{"formula": "WMoS3Se", "sg": "Cm, no. 8", "case": "2D form, 2 layers", "xc": "r2SCAN+D3(BJ)", "remark": "doubtful", "electron affinity [eV]": 4.60}
{"formula": "CsFeSe2", "sg": "Immm, no. 71", "case": "point defect V_Cs (q = 0), 32-atom cell, from the pure elements", "xc": "PET-OMat-S (machine-learned potential)", "formation energy [eV]": 2.17}